trigonal Cs₂NaFeH₆ (space group P-3m1, trigonal), (11-20) face, film thickness 12.3 Å
functional: optPBE-vdW
computed E_gap: 0.16 eV

monoclinic Y₅SiSe₅ (space group C2/m, monoclinic)
functional: HSE12
computed E_gap: 0.00 eV